Calculations on trigonal CuZnO$_2$ (space group P3m1, #156) (pressure: 12 GPa) with PET-OMat-S (machine-learned potential) yield an average volume per atom of 11.2 A^3/atom.

With SevenNet-l3i5 (machine-learned potential), we obtain for rock salt indium nitride (space group Fm$\bar{3}$m, #225) a bulk modulus B of 154 GPa. Measurements on it find a bulk modulus of 163 GPa (rock-salt, high-pressure phase, zero-pressure value, energy-dispersive XRD).

With DFT (PBEsol), we obtain for In3GaN4 (space group P-43m) (+2.4% biaxial strain in the (110) plane) a strain energy of 13.50 meV per atom and a mean in-plane stress (negative in compression) of 6.341 GPa.

Calculations on GeSi9 (space group I-4m2) (+0.8% uniaxial strain along [100]) with GFN1-xTB (tight binding) yield an average volume per atom of 22.3 A^3/atom.

With DFT (PBEsol), we obtain for orthorhombic Hf$_2$Sn$_3$O$_{10}$ (space group Cmmm, #65) a computed E$_g$ (direct) of 1.988 eV.

With DFT (PBEsol), we obtain for a 2D sheet of Hf$_2$TiSnS$_8$ (ε$_{yy}$ = +1.5%, other strain components zero, y in-plane and ⊥ shortest lattice vector) a VBM depth below vacuum of 6.35 eV.

Calculations on hexagonal NaSnN (space group P6$_3$mc, #186) (under uniaxial strain of -1% in the [0001] direction) with HSE06@PBE yield a computed E$_g$ (direct) of 2.203 eV.

Calculations on monoclinic Ti$_2$NbN$_3$ (space group C2/m, #12) ((001) in-plane biaxial strain of -3%) with DFT (PBE) yield a mean density of states in a window of roughly ±0.4 eV centred on E$_F$ of 0.420 states/eV per atom.

Calculations on trigonal SnMoS$_2$Se$_2$ (space group P3m1, #156) ((0001) in-plane biaxial strain of -0.75%) with r²SCAN+rVV10 yield a lattice parameter a of 3.421 angstrom, a c-axis length of 25.28 angstrom, a density ρ of 5.660 g/cc, an average nearest-neighbor distance of 2.552 angstrom, a shortest S nearest-neighbour distance of 2.460 angstrom and a distance from S to its farthest first-shell neighbor of 2.560 angstrom.

Calculations on a sheet of Sb2SSeTe (+1.5% biaxial strain in its plane) with MACE-MPA-0 (machine-learned potential) yield a strain energy of 2.707 meV per atom and an average in-plane stress (tensile positive) of 0.946 N/m.

With DFT (PBEsol), we obtain for tetragonal ordered CdTe$_{0.5}$Se$_{0.5}$ (space group P$\bar{4}$m2, #115) ((110) in-plane biaxial strain of -1.2%) an electron band mass of 0.04 mₑ.

With AM05, we obtain for LaTeCl (space group P4/nmm) (-1.2% uniaxial strain along [110]) a computed E$_g$ (direct) of 0.541 eV.